Computed values

According to DFT (r2SCAN), a Ga atom (neighbours O at 1.84, 1.85 and 1.87 Å; H at 1.59 Å; nearest metal Zn at 2.69 Å; 1.59 Å from the defect) at an O vacancy holding two H (charge 0; as two H on metals; the missing O was bonded to 1 In, 1 Ga and 1 Zn; nearest metals Ga at 1.9 Å, Zn at 2.3 Å, In at 2.5 Å, Ga at 2.8 Å and Ga at 3.1 Å) in amorphous InGaZnO4 (remark: such values missed their lab check; a learned potential made the glass; includes a lasting rearrangement of the glass) has a C_Q(⁷¹Ga) of -14.2 MHz and an EFG tensor asymmetry of 0.72.